Calculated properties

| crystal | space group | case | method | remark | result |
|---|---|---|---|---|---|
| LaTiSi2 | Pmn21 | (110) surface, 10.1 Å film | DFT (PBEsol) | - | average DOS within approximately ±0.2 eV of the Fermi level 0.775 states/eV per atom |
| CaPd2Si2 | I4/mmm | (100) surface, 6.2 Å film | DFT-LDA | doubtful | average DOS within approximately ±0.2 eV of the Fermi level 0.574 states/eV per atom |
| vanadium monoboride | - | slab model of the (110) surface, ~8 Å thick, outermost V replaced by Hf | DFT (PBE) | - | average DOS within approximately ±0.2 eV of the Fermi level 0.641 states/eV per atom; electron spin polarization in an energy window around EF 5.08 %; largest on-site spin moment 0.062 μ_B |
| LaRu₂As₂ | I4/mmm, no. 139 | (100) face, film 6.3 angstroms in thickness | DFT (r2SCAN) | - | average DOS within approximately ±0.2 eV of the Fermi level 0.838 states/eV per atom |
| WMo₅ | P2/m, no. 10 | (100) face, film 8.2 angstroms in thickness | DFT (PBE) | - | average DOS within approximately ±0.2 eV of the Fermi level 0.743 states/eV per atom |
| GaAl₅ | C2/m, no. 12 | (100) face, film 6.0 angstroms in thickness | PBE+rVV10L | - | average DOS within approximately ±0.2 eV of the Fermi level 0.416 states/eV per atom |
| zirconium nitride | - | slab model of the (101̄0) surface, ~8 Å thick, outermost N replaced by As | DFT (PBEsol) | - | average DOS within approximately ±0.2 eV of the Fermi level 0.478 states/eV per atom |
| TiGaSb | Fdd2, no. 43 | (100) face, film 6.7 angstroms in thickness | rev-vdW-DF2 | - | average DOS within approximately ±0.2 eV of the Fermi level 0.891 states/eV per atom |
| L10 NiPd | P4/mmm, no. 123 | (110) face, film 5.7 angstroms in thickness | DFT (r2SCAN) | - | average DOS within approximately ±0.2 eV of the Fermi level 1.183 states/eV per atom; electron spin polarization in an energy window around EF -77.51 %; largest on-site spin moment 1.059 μ_B |
| Ti₂V₂CN | C2/m, no. 12 | (100) face, film 3.4 angstroms in thickness | DFT (PBEsol) | - | average DOS within approximately ±0.2 eV of the Fermi level 1.200 states/eV per atom |
| 1T-TaSe2 | P-3m1 | - | optB88-vdW | - | average DOS within approximately ±0.2 eV of the Fermi level 0.567 states/eV per atom; ⟨vF⟩ 4.757 10⁵ m/s |
| Ag2CuSn | P21/m | (010) surface, 9.1 Å film | DFT (PBE) | - | average DOS within approximately ±0.2 eV of the Fermi level 0.265 states/eV per atom |
| RuIr | P4/mmm, no. 123 | (110) face, film 7.7 angstroms in thickness | DFT (PBEsol) | - | average DOS within approximately ±0.2 eV of the Fermi level 1.272 states/eV per atom |
| HfNiGe₂ | Pmn2₁, no. 31 | - | DFT (PBEsol) | - | average DOS within approximately ±0.2 eV of the Fermi level 0.383 states/eV per atom |
| B11 TiAg | P4/nmm | (110) surface, 6.1 Å film | DFT-LDA | - | average DOS within approximately ±0.2 eV of the Fermi level 1.216 states/eV per atom |
| SrZnAlSi₂ | P3m1, no. 156 | (112̄0) face, film 8.3 angstroms in thickness | PBE+D4 | - | average DOS within approximately ±0.2 eV of the Fermi level 0.536 states/eV per atom |